a-SiO₂ with 1.4 free OH/nm², ligand transfer O* + SOF2 → O-SOF* + F*, which hands F to a top Si atom (originally bonded to 4 O), 1.45 nm² surface cell by transition-state theory on ωB97M-V//r2SCAN+rVV10 with a CCSD(T) cluster correction (remark: not checked against measurements; one patch of a glass that a learned potential made; the site is in a strained three-membered ring; the surface is metastable, as it has a lower form) => log10 of the pseudo-first-order rate constant in s⁻¹ per free site, from the gas at 1 Torr and 150 °C -13.3, log10 of the pseudo-first-order rate constant in s⁻¹ per free site, from the gas at 1 Torr and 250 °C -10.6, log10 of the pseudo-first-order rate constant in s⁻¹ per free site, from the gas at 1 Torr and 350 °C -8.8, log10 of the kinetic constant in s⁻¹ for the adsorbed molecule passing over the barrier at 150 °C -6.9, log10 of the kinetic constant in s⁻¹ for the adsorbed molecule passing over the barrier at 250 °C -3.3, log10 of the kinetic constant in s⁻¹ for the adsorbed molecule passing over the barrier at 350 °C -0.9
clean GaAs(001) with α-type c(4×4) reconstruction, reaction H2S(g) → SH* + H* (dissociative adsorption; SH goes to the Ga atom and H to the As atom) at the two atoms of one dimer (bare Ga and bare As), middle dimer in its block, cell area 1.28 nm² by transition-state theory on rev-vdW-DF2//r2SCAN+rVV10 (remark: r2SCAN+rVV10 missed its lab check on barriers) => lg(r/s⁻¹) per free surface site, gas → TS, 1 Torr, 400 °C 0.9, lg(r/s⁻¹) per free surface site, gas → TS, 1 Torr, 550 °C 1.2, lg(r/s⁻¹) per free surface site, gas → TS, 1 Torr, 700 °C 1.5, log10[k(400 °C)/s⁻¹], starting from the adsorbed state 7.3, log10[k(550 °C)/s⁻¹], starting from the adsorbed state 8.2, log10[k(700 °C)/s⁻¹], starting from the adsorbed state 8.8
β-phase Si₃N₄ (0001) surface functionalized with NH₂ at 6.0 groups/nm² and NH at 6.0 groups/nm², etch step (*N)SiF3 + PF3(g) → *N(PF2) + SiF4(g) (PF3 breaking the last Si-N back bond; once the site has reacted with 2 HF), 1.50 nm² surface cell by transition-state theory on HSE06-D3(BJ)//r2SCAN+rVV10 (remark: r2SCAN+rVV10 missed its lab check on barriers) => common logarithm of the rate in s⁻¹ per empty site for crossing the barrier from the gas at 1 Torr and 25 °C -28.5, common logarithm of the rate in s⁻¹ per empty site for crossing the barrier from the gas at 1 Torr and 250 °C -16.1, common logarithm of the rate in s⁻¹ per empty site for crossing the barrier from the gas at 1 Torr and 600 °C -9.2, log base 10 of the per-second reaction rate constant of the adsorbed species at 25 °C -22.6, log base 10 of the per-second reaction rate constant of the adsorbed species at 250 °C -8.2, log base 10 of the per-second reaction rate constant of the adsorbed species at 600 °C -0.5
4H-SiC(0001) fully OH-covered, one OH per top Si atom, reaction O-H* + AlMe3 → O-AlMe2* + CH4 (first ligand exchange), 0.98 nm² supercell by transition-state theory on HSE06-D3(BJ)//r2SCAN+rVV10 with a ωB97M-V cluster correction (remark: r2SCAN+rVV10 missed its lab check on barriers; a lower path may exist; on the hexagonally stacked one of this polytype's two terraces) => log_10 r for barrier crossing from the gas phase (r in s⁻¹ per unoccupied site, p = 1 Torr, T = 100 °C) 1.3, log_10 r for barrier crossing from the gas phase (r in s⁻¹ per unoccupied site, p = 1 Torr, T = 200 °C) 0.7, log_10 r for barrier crossing from the gas phase (r in s⁻¹ per unoccupied site, p = 1 Torr, T = 300 °C) 0.4, log_10 r for barrier crossing from the gas phase (r in s⁻¹ per unoccupied site, p = 1 Torr, T = 400 °C) 0.1, base-10 log of the elementary-step rate constant, in s⁻¹, from the adsorbed initial state at 100 °C 5.0, base-10 log of the elementary-step rate constant, in s⁻¹, from the adsorbed initial state at 200 °C 6.6
bare (101) surface of anatase TiO₂, reaction Si2Cl6 → SiCl3* + SiCl3* (dissociative adsorption; SiCl3 = trichlorosilyl), 1.16 nm² supercell by transition-state theory on HSE06-D3(BJ)//r2SCAN+rVV10 (remark: r2SCAN+rVV10 missed its lab check on barriers) => log_10 r for barrier crossing from the gas phase (r in s⁻¹ per unoccupied site, p = 1 Torr, T = 200 °C) -2.7, log_10 r for barrier crossing from the gas phase (r in s⁻¹ per unoccupied site, p = 1 Torr, T = 300 °C) -2.3, log_10 r for barrier crossing from the gas phase (r in s⁻¹ per unoccupied site, p = 1 Torr, T = 400 °C) -2.0, base-10 log of the elementary-step rate constant, in s⁻¹, from the adsorbed initial state at 100 °C -4.0, base-10 log of the elementary-step rate constant, in s⁻¹, from the adsorbed initial state at 200 °C -0.4, base-10 log of the elementary-step rate constant, in s⁻¹, from the adsorbed initial state at 300 °C 1.9
Ge(001)-(2×1):H, reaction Ge2H6(g) + H* → GeH3* + GeH4(g) (exchange with a surface group; the molecule's Ge atom gives one of its own H atoms to the leaving group, and takes the surface's) at a surface Sn atom next to Ge, 2.56 nm² surface cell by transition-state theory on r2SCAN+rVV10 (remark: not checked against measurements; a lower path may exist) => lg(r/s⁻¹) per free surface site, gas → TS, 1 Torr, 300 °C -8.3, lg(r/s⁻¹) per free surface site, gas → TS, 1 Torr, 400 °C -6.6, lg(r/s⁻¹) per free surface site, gas → TS, 1 Torr, 500 °C -5.3, log10[k(300 °C)/s⁻¹], starting from the adsorbed state 0.1, log10[k(400 °C)/s⁻¹], starting from the adsorbed state 2.2, log10[k(500 °C)/s⁻¹], starting from the adsorbed state 3.7
H-Ge(100) surface (2×1, 1 H on each dimer atom), etch step (*Ge)2(*GeH)GeBr + HF(g) → (*Ge)2GeBrF + *GeH2 (HF breaking the Ge-Ge dimer bond), 1.28 nm² surface cell by transition-state theory on HSE06-D3(BJ)//r2SCAN+rVV10 with a ωB97M-V cluster correction (remark: r2SCAN+rVV10 missed its lab check on barriers) => common logarithm of the rate in s⁻¹ per empty site for crossing the barrier from the gas at 1 Torr and 25 °C -19.8, common logarithm of the rate in s⁻¹ per empty site for crossing the barrier from the gas at 1 Torr and 250 °C -9.9, common logarithm of the rate in s⁻¹ per empty site for crossing the barrier from the gas at 1 Torr and 600 °C -4.6, log base 10 of the per-second reaction rate constant of the adsorbed species at 25 °C -15.0, log base 10 of the per-second reaction rate constant of the adsorbed species at 250 °C -3.2, log base 10 of the per-second reaction rate constant of the adsorbed species at 600 °C 3.0
Si(110) surface with each topmost Si atom bonded to one H atom, etch step (*Si)Si(OH)3 + HF(g) → *SiH + SiF(OH)3(g) (HF breaking the last Si-Si back bond; once the site has reacted with 2 H2O), 1.25 nm² surface cell by transition-state theory on rev-vdW-DF2//r2SCAN+rVV10 (remark: r2SCAN+rVV10 missed its lab check on barriers) => common logarithm of the rate in s⁻¹ per empty site for crossing the barrier from the gas at 1 Torr and 25 °C -15.3, common logarithm of the rate in s⁻¹ per empty site for crossing the barrier from the gas at 1 Torr and 250 °C -7.6, common logarithm of the rate in s⁻¹ per empty site for crossing the barrier from the gas at 1 Torr and 600 °C -3.4, log base 10 of the per-second reaction rate constant of the adsorbed species at 25 °C -12.7, log base 10 of the per-second reaction rate constant of the adsorbed species at 250 °C -2.0, log base 10 of the per-second reaction rate constant of the adsorbed species at 600 °C 3.7